With PBEsol ΔSCF on r2SCAN+rVV10 geometries, we obtain for a Cl atom (bonded to Mo; accepting 2 H bonds from O) of intact adsorbed MoO2Cl2 on hydroxyl-covered m-HfO2(-111) with terminal OH at 2.3/nm², bridging OH at 2.3/nm² and H2O at 2.3/nm² (adsorbed at an areal density of 0.76/nm²) (remark: its lab check passed, but had no case like this; a bond of the surface opens) a Cl 2p3/2 binding energy (referenced to the vacuum level of the adsorbate-free surface, calibrated to one measured line) of 203.09 eV.